r2SCAN meta-GGA predicts that La3YGe2 [Immm, #71] has a ΔH_f of -0.72 eV atom⁻¹. r2SCAN+rVV10 gives MgTe (magnesium telluride) [Cmcm, #63] a Mg–Te nearest-neighbor distance of 2.82 Å. r2SCAN+rVV10 predicts that Rb2KSbS4 [I-42m, #121] has a conduction-band effective mass parallel to the ab plane of 0.72 m0 and an electron m* (∥ c) of 0.68 m0. r2SCAN meta-GGA gives Ra2YBiO6 [Fm-3m, #225] an energy separation between the two highest valence bands of 0.00 eV.